Calculations on trigonal GaAl₂P₃ (P3m1) with DFT (PBEsol) yield a calculated bandgap energy of 1.4 eV. With DD-RSH-CAM, we obtain for RbNaTeCl6 (P312) (on the lattice of RbNaTeBr6) a calculated bandgap energy of 5.7 eV.